Computed values

When the reaction Hf(NMe2)4 → Hf(NMe2)3* + NMe2* (Hf(NMe2)4 = tetrakis(dimethylamido)hafnium) at a full inhibitor layer of (dimethylamino)trimethylsilane (bound by SiMe3(NMe2) + H* → SiC3H9* + C2H7N; 3.1 per nm²), less one molecule per cell, on hydroxylated monoclinic HfO₂(1̄11) surface with 2.3 terminal and 2.3 bridging OH groups per nm² (1.31 nm² periodic slab model) is calculated with r²SCAN+rVV10 (remark: not checked against measurements; other bonds change too; the reference layer relaxed to a lower form), the reaction energy (from the separated reactants to the adsorbed products) is -0.55 eV.